DFT results

Calculations on gaseous Mo(OH) (name: hydroxomolybdenum) with ωB97M-V//ωB97X-D3(BJ) yield a Mo 5s share of the orbital emptied by vertical ionization of 63 %, a Mo 4d share of the orbital emptied by vertical ionization of 28 %, a share of the orbital emptied by vertical ionization that lies outside the free atoms' occupied shells of 5 % and a root-mean-square radius of the orbital emptied by vertical ionization of 1.8 Å.
With ωB97M-V//ωB97X-D3(BJ), we obtain for gaseous Mo(NtBu)Cl (name: (tert-butylimido)chloromolybdenum) a Mo 5s share of the orbital emptied by vertical ionization of 43 %, a Mo 4d share of the orbital emptied by vertical ionization of 41 %, a N 2p share of the orbital emptied by vertical ionization of 6 %, a share of the orbital emptied by vertical ionization that lies outside the free atoms' occupied shells of 5 % and a root-mean-square radius of the orbital emptied by vertical ionization of 1.7 Å.